Computed values

At the r2SCAN+rVV10 level, interstitial Au in GeAsSe (Pnna) (remark: this charge state isn't settled) shows a Bader charge of the Au atom (defect charge -2) of -0.01 e.

According to DFT (r2SCAN), gold in an interstitial position (Au_{i}) in ceria (CeO2) (Fm-3m) (remark: this charge state isn't settled) has a Bader charge of the Au atom (defect charge 0) of 0.43 e.